First-principles data

[a learned potential (on structures that it relaxed and DFT didn't)] Na2La2SnSe5 (C2/m), ion: Na, by: vacancy, directions: 1: sodium vacancy migration energy Em (machine-learning interatomic potential) = 0.99 eV
[the learned potential PET-MAD (on structures that it relaxed and DFT didn't)] NaSbO3 (Fddd), ion: Na, by: vacancy: sodium vacancy migration energy Em (machine-learning interatomic potential) = 0.93 eV, 3D percolation barrier for sodium vacancy hopping, computed with a machine-learning force field (MLFF) = 0.93 eV
[a learned potential (on structures that it relaxed and DFT didn't)] NaZnPO4 (P21/c), ion: Na, by: vacancy, directions: 1: sodium vacancy migration energy Em (machine-learning interatomic potential) = 0.57 eV
[the learned potential PET-MAD (on structures that it relaxed and DFT didn't)] sodium rhodium oxide NaRhO2 (Fd-3m), ion: Na, by: vacancy: sodium vacancy migration energy Em (machine-learning interatomic potential) = 1.07 eV, 3D percolation barrier for sodium vacancy hopping, computed with a machine-learning force field (MLFF) = 1.07 eV
[a learned potential (on structures that it relaxed and DFT didn't)] Na3GeSe3 (P21/c), ion: Na, by: vacancy, directions: 1: sodium vacancy migration energy Em (machine-learning interatomic potential) = 0.24 eV
[a learned potential (on structures that it relaxed and DFT didn't)] sodium copper sulfide Na2Cu5S5 (P3m1), ion: Na, by: vacancy, directions: 1: sodium vacancy migration energy Em (machine-learning interatomic potential) = 0.55 eV
[the learned potential PET-MAD (on structures that it relaxed and DFT didn't)] NaWAsO6 (P312), ion: Na, by: vacancy: sodium vacancy migration energy Em (machine-learning interatomic potential) = 1.09 eV, 3D percolation barrier for sodium vacancy hopping, computed with a machine-learning force field (MLFF) = 2.00 eV
[a learned potential (on structures that it relaxed and DFT didn't)] sodium lanthanum oxide NaLaO2 (I41/amd), ion: Na, by: vacancy, directions: 1: sodium vacancy migration energy Em (machine-learning interatomic potential) = 0.58 eV